At the r2SCAN+rVV10 level, perovskite-phase CaTiO3 with La occupying 1 of the Ca sites and Ga occupying 1 of the Ti sites in 8 formula units (single SQS, zero stress, space group P1, pseudocubic axes with a ≤ b ≤ c) (remark: not checked against measurements; the perovskite cell's tilts and polarity may come from its cation order) shows a mean metal–anion–metal bridging angle between octahedra of 155.1 deg and a maximum deviation from 90° of the angles between lattice vectors of 0.8 deg.